We ran r2SCAN on GeNa$_2$S$_3$ (P2$_1$/c) and found that its CBM effective mass is 0.65 m₀.
We ran r2SCAN on C$_4$IrY$_3$ (Immm) and found that its DOS at E$_F$ with SOC is 0.33 per eV per atom and its SOC-corrected cohesive energy is 6.60 eV/atom.